Computed values

We ran r2SCAN+rVV10 on AgInCl4 in P-42c and found that its nearest-neighbour In–Cl distance is 2.38 angstrom and its nearest-neighbour Ag–Cl distance is 2.56 angstrom.
When Fr$_2$RbTaPo$_4$ in #121 is calculated with r2SCAN+rVV10 (remark: One compound that might be among its lowest competing phases, Ta21Po13 (structure by analogy, space group P6mm, with 136 atoms in its primitive cell), went uncalculated, so the energy above the hull may be too low), the energy above the convex hull is 27 meV atom⁻¹.
When alpha-LiSiON is calculated with r2SCAN, the ⟨V$_{Bader}$⟩(Li) is 3.1 Å³, the ⟨V$_{Bader}$⟩(Si) is 3.0 Å³, the ⟨V$_{Bader}$⟩(O) is 17.3 Å³ and the ⟨V$_{Bader}$⟩(N) is 15.6 Å³.
When CuFeAu$_2$O$_6$ in #15 is calculated with r2SCAN+U, the energy separation to the next valence band of the same spin is 0.20 eV.
When CaCuScTe2S in Cmcm is calculated with r2SCAN, the V$_{zz}$ at the Ca nucleus is -0.26 ×10²¹ V/m², the η of the EFG at Ca is 0.03, the Ca NQCC (absolute value) is 0.258 MHz, the highest ν$_{NQR}$(Ca) is 0.055 MHz, the V$_{zz}$ at the Cu nucleus is -1.32 ×10²¹ V/m² and the η of the EFG at Cu is 0.27.
When Sr$_2$NH in #166 is calculated with r2SCAN, the m$_e$* in the ab plane is 0.68 m_e and the conduction-band effective mass along c is 0.83 m_e.
When SrPd2GaAs in P4/nmm is calculated with r2SCAN, the Ga NQCC (absolute value) is 5.17 MHz, the highest ν$_{NQR}$(Ga) is 2.59 MHz, the V$_{zz}$ at the As nucleus is 4.30 ×10²¹ V/m², the η of the EFG at As is 0.00, the As NQCC (absolute value) is 32.3 MHz and the highest ν$_{NQR}$(As) is 16.2 MHz.
We ran r2SCAN on RhSb in #194 and found that its ratio of absorption cross-section to particle volume for a small sphere suspended in water at wavelengths of 400 to 700 nm is 22 μm²/μm³ and its ratio of absorption cross-section to particle volume for a small sphere suspended in water at wavelengths of 700 to 1350 nm is 6.8 μm²/μm³.